DFT results

r2SCAN+U gives potassium nickel oxide (K₂NiO₂) in I4/mmm a formation energy of -1.29 eV/atom. r2SCAN meta-GGA predicts that Th in Fm-3m (no spin) has a formation energy of 0.00 eV/atom. r2SCAN meta-GGA gives CdHfO₃ (cadmium hafnate) in R3̄ a formation energy of -2.76 eV/atom. r2SCAN+rVV10 gives Sc₅Si₂Te in I4/mcm a formation energy of -0.86 eV/atom. DFT (PBEsol) gives SrBi3 in Pm-3m a formation energy of -0.50 eV/atom. r2SCAN+rVV10 gives PbRu₁₅C₆₄O₆₄ in C2/m a formation energy of -0.66 eV/atom. r2SCAN meta-GGA predicts that magnesium niobium oxide (Mg₃Nb₂O₈) in C2/c has a formation energy of -2.97 eV/atom. HSE06 hybrid DFT gives barium gallium telluride (BaGa₂Te₄) in I422 a formation energy of -0.94 eV/atom.